Computed values

(0 1 0) InMgLiO₃ surface (Imm2, orthorhombic), slab thickness = 4.3 Å by SevenNet-0+D3(BJ) (machine-learned potential) => surface formation energy 1.1 J/m^2